First-principles data

Task: estimate the GGA-PBE result for Bi substituting for Ge in SnGe2SiO8 (C2) (1 in 4) (remark: doubtful: it includes the strain energy of another functional's geometry).
Answer: substitutional energy 3.03 eV

Task: estimate the GGA-PBE result for Mo incorporated on the Nb sublattice (site 2 of 4) in TaNb3Sb4 (#8) (1 out of 12).
Answer: substitutional energy 0.92 eV

Task: estimate the optB88-vdW result for Cd substituting for Ti (site 2 of 2) in Ti4C3 (R-3m) (1 in 16) (remark: doubtful: it includes the strain energy of another functional's geometry).
Answer: substitutional energy 2.95 eV

Task: estimate the GGA-PBE result for La substituting for Lu in LuTaO4 (P2/c) (1 in 4) (remark: doubtful).
Answer: substitutional energy 0.58 eV

Q: What does LAK give for Ce incorporated on the Si sublattice (site 1 of 2) in GeSi2N4 (#11) (1 out of 8) (remark: doubtful: it includes the strain energy of another functional's geometry)?
A: The substitutional energy is 2.79 eV.

Q: What does r²SCAN+D3(BJ) give for I substituting for Se (site 4 of 7) in Sn4SSe7 (Pm) (1 in 14) (remark: doubtful)?
A: The substitutional energy is 0.08 eV.

Task: estimate the AM05 result for In incorporated on the Cd sublattice in D019 MgCd3 (#194) (1 out of 18) (remark: doubtful: it includes the strain energy of another functional's geometry).
Answer: substitutional energy 0.14 eV

Q: What does PET-OMAD-S (machine-learned potential) give for Ta incorporated on the W sublattice in NbWSSe3 (#156) (1 out of 4) (remark: doubtful: it includes the strain energy of another functional's geometry)?
A: The substitutional energy is -0.76 eV.

Task: estimate the GGA-PBEsol result for Ge substituting for Ga (site 3 of 5) in Ga5AlAs4Sb2 (P1) (1 in 10) (remark: doubtful).
Answer: substitutional energy 0.83 eV

Q: What does r²SCAN give for Zn substituting for Cu in CuInO2 (C2/m) (under +0.75% of biaxial strain in the (11-20) plane, 1 in 9)?
A: The substitutional energy is -0.08 eV.

Task: estimate the r²SCAN+rVV10 result for W incorporated on the Mo sublattice in molybdenite (MoS2) (#194) (1 out of 8) (remark: doubtful: it includes the strain energy of another functional's geometry).
Answer: substitutional energy 0.24 eV

Task: estimate the GGA-PBEsol result for Nb incorporated on the Ti sublattice (site 2 of 3) in TiSiC2 (#156) (1 out of 9).
Answer: substitutional energy 0.64 eV

Task: estimate the MACE-MPA-0 (machine-learned potential) result for In incorporated on the Sn sublattice in Si4Ge3Sn (#156) (1 out of 4).
Answer: substitutional energy 0.40 eV

Q: What does GGA-PBEsol give for Bi substituting for Te in PbTe (Fm-3m) (1 in 16) (remark: doubtful: it includes the strain energy of another functional's geometry)?
A: The substitutional energy is 1.38 eV.

Q: What does SevenNet-l3i5 (machine-learned potential) give for S incorporated on the N sublattice in Ge3N4 (#220) (1 out of 16)?
A: The substitutional energy is 1.74 eV.

Task: estimate the GGA-PBEsol result for Zn incorporated on the Ga sublattice (site 1 of 2) in defect chalcopyrite HgGa2Te4 (1 out of 10).
Answer: substitutional energy 0.54 eV